formula, symmetry, method, remark, maximum zone-center phonon frequency (no LO-TO splitting) [cm-1]
MoNbNaO₆, "R3, No. 146", r2SCAN, without LO-TO splitting, 969
YB₃O₆, "Ibam, No. 72", r2SCAN+rVV10, without LO-TO splitting, 1430